HSE06-D3(BJ)//r²SCAN+rVV10 run on α-cristobalite SiO2(101) with 4.9 single Si-OH groups per nm², etch step (*NH)2(*O)SiF + HF(g) + H2O(g) → (*NH)(*O)SiF2···*NH2 + H2O(g) (HF adding across the Si-N back bond, with H2O as the proton's relay; NH in place of two of the site's O neighbours), A = 1.63 nm² per surface cell (remark: r2SCAN+rVV10 missed its lab check on barriers) finished: E(TS) − E(adsorbed state) = 0.96 eV, transition-state energy relative to the separated reactants = -0.25 eV, backward barrier from the adsorbed product state = 0.58 eV